Simulation summary

At the DFT-r2SCAN level, BaIrPtO₆ (barium iridium platinum oxide) [P312, trigonal] ((0001)-plane biaxial strain: +1%, cell clamped out of plane) shows a largest spin moment on one atom of 1.363 μB, an energy relative to the unstrained cell of 2.301 meV/atom and a mean in-plane stress, positive in tension of 2.775 GPa.
According to DFT-HSE06, Ba2 H2 Se1 [I4/mmm, tetragonal] (ε_[100] = +0.8%, uniaxial) has a mean electron effective mass of 0.46 electron masses.
At the MACE-MPA-0 (machine-learned potential) level, VFeGaC (vanadium iron gallium carbide) [P3̄m1, trigonal] (remark: without LO-TO splitting) shows a highest zone-center phonon frequency of 571 cm⁻¹.
According to DFT (LDA), Li2HAsS4 [P1] has a mean electron effective mass of 0.95 electron masses.
At the DFT-r2SCAN level, MnPt9Au2 [P4/mmm] (+1.5% biaxial strain in the (100) plane) shows a net magnetic moment of 0.4 μB per atom.
According to DFT-r2SCAN, Al4 Au2 Ca2 Pd1 Pt1 [Amm2, orthorhombic] has a lattice constant a of 5.858 Å, a lattice constant b of 5.869 Å, a lattice constant c of 11.38 Å, a density of 7.498 g/cm³ and a mean distance to the nearest neighbour of 2.649 Å.
At the DFT-r2SCAN level, Ti4Ru2CoCu [Amm2] shows a volume of 14 Å³ per atom.
According to DFT-r2SCAN, Li₂ZnTi₃O₈ (lithium zinc titanium oxide) [P2₁3, cubic] (remark: without LO-TO splitting) has a highest zone-center phonon frequency of 731 cm⁻¹.
At the GAM level, Zr2Zn3Al3 [Pmmm] shows a volume of 17 Å³ per atom.
At the DFT-r2SCAN level, rock-salt cerium mononitride ((111)-plane biaxial strain: +1%, cell clamped out of plane) shows a mean Fermi velocity of 2.175 10⁵ m/s, an energy relative to the unstrained cell of 3.006 meV/atom and a mean in-plane stress, positive in tension of 3.561 GPa.
At the DFT-HSE06 level, MgV₅O₁₂ (magnesium vanadium oxide) [C2, monoclinic] (ε_[100] = -1%, uniaxial) shows a longest distance from Mg to its first shell of neighbours of 2.169 Å and a mean transverse strain of 0.320 %.
According to HSE06+D3, indium selenide iodide [P3m1, trigonal] (at the lattice parameters of InSeBr) has a mean electron effective mass of 0.35 electron masses.
According to HISS, PtRuNiSi₃ (platinum ruthenium nickel silicide) [Pm, monoclinic] has a density of states within about 0.4 eV of the Fermi level of 0.131 states/eV per atom.
At the DFT (LDA) level, β1-Cu3Al [Fm-3m] shows a density of states within about 0.2 eV of the Fermi level of 0.264 states/eV per atom and a mean Fermi velocity of 11.91 10⁵ m/s.
At the DFT-PBEsol level, Br6 I1 K1 [P1̄, triclinic] shows a mean electron effective mass of 0.75 electron masses.
According to MACE-MPA-0 (machine-learned potential), Al3 Ge1 Ir1 Sn1 Y3 [P6̄, hexagonal] (ε_[112̄0] = -1.5%, uniaxial) has an energy relative to the unstrained cell of 1.397 meV/atom and a uniaxial stress, positive in tension of -1.448 GPa.
At the DFT-PBEsol level, Co2NiPd [P4/nmm] shows a density of states within about 0.2 eV of the Fermi level of 1.062 states/eV per atom, a spin polarisation near the Fermi level of -70.87 %, a largest spin moment on one atom of 1.815 μB, a magnetocrystalline anisotropy per volume (positive for an easy axis) of -0.344 MJ/m³ and an orbital moment of the most magnetic element of 0.079 μB.
At the DFT-r2SCAN level, Mo₅CoPd₃Pt intermetallic [Pmm2, orthorhombic] (at the lattice parameters of Cu₅CoPd₃Pt) shows a density of states within about 0.2 eV of the Fermi level of 0.800 states/eV per atom, a spin polarisation near the Fermi level of 9.22 % and a largest spin moment on one atom of 1.208 μB.
At the PET-OMAD-S (machine-learned potential) level, MgTiCu₄ intermetallic [F4̄3m, cubic] shows a longitudinal speed of sound in a polycrystal of 5.417 km/s, a transverse speed of sound in a polycrystal of 2.954 km/s and an elastic Debye temperature of 413.8 K.
At the DFT-r2SCAN level, As1 P1 Ta2 [Imm2, orthorhombic] (50% unlike-species pairs, Imm2 ordering) shows a volume of 17 Å³ per atom.
At the SevenNet-0 (machine-learned potential) level, Ag3HfF7 [Cm] (remark: without LO-TO splitting) shows a highest zone-center phonon frequency of 518 cm⁻¹.
At the DFT-r2SCAN level, CuTa2Sb3 [P-4m2] shows a density of states within about 0.2 eV of the Fermi level of 0.525 states/eV per atom, a shear modulus (Hill average) of 79.62 GPa, a Young's modulus (Hill average) of 199.9 GPa, an elastic constant C11 of 201.4 GPa, an elastic constant C12 of 101.8 GPa and an elastic constant C13 of 92.04 GPa.
According to PET-MAD-S 1.6 (machine-learned potential), Cd3HgSe4 [Pm] (-3.6% biaxial strain in the (100) plane, other dimensions held) has an energy relative to the unstrained cell of 27.28 meV/atom and a mean in-plane stress, positive in tension of -4.473 GPa.
At the PET-OMat-S (machine-learned potential) level, Ga1 O3 Sb1 [Pnma, orthorhombic] shows a lowest optical phonon at the zone centre (negative if imaginary) of -75.72 cm⁻¹.
At the DFT-PBEsol level, B2 MnPd [Pm-3m] (remark: not the ground state) shows a net magnetic moment of 2.2 μB per atom.
At the DFT-r2SCAN level, PbBi₂O₆ (lead bismuth oxide) [P3̄1m, trigonal] shows a volume of 16 Å³ per atom.
According to DFT-r2SCAN, Ca1 P1 Te1 Y1 [R3m, rhombohedral] has a computed band gap of 0.8 eV.
According to DFT-HSE06, HfAgGe₂ (hafnium silver germanide) [P4/nmm, tetragonal] has a formation energy of -0.3 eV per atom.
According to DFT-PBEsol, KPb3 [R-3m] has a computed band gap of 0.0 eV.
At the DFT-r2SCAN level, Au₂In₂Sn intermetallic [P3m1, trigonal] shows a formation energy of -0.1 eV per atom.
At the MEAM (force field) level, TiNi5 [C2/m] shows a shear modulus (Hill average) of 87.19 GPa, a Young's modulus (Hill average) of 222.1 GPa, an energy relative to the Cmmm structure of 12.95 meV/atom, a Poisson's ratio (Hill average) of 0.273, a longitudinal speed of sound in a polycrystal of 5.870 km/s and a transverse speed of sound in a polycrystal of 3.278 km/s.
According to PET-OMat-S (machine-learned potential), α-manganese sulphate (remark: without LO-TO splitting) has a highest zone-center phonon frequency of 1163 cm⁻¹.